DFT results

- NaP₇ (space group I4₁/acd): r2SCAN + SOC valence-band spin-splitting energy 0.00 meV, valence-band spin-splitting constant 0.00 eV Å, spin-orbit-induced spin splitting in the conduction band 0.00 meV, conduction-band spin-splitting coefficient α 0.00 eV Å